Simulation summary

Q: What does r2SCAN meta-GGA give for NbVO₅ (P4₂/m)?
A: The bulk modulus is 61 GPa.

Q: What does r2SCAN meta-GGA give for NaAlTe2 (P3121)?
A: The magnetic moment is 0.0 Bohr magnetons per atom.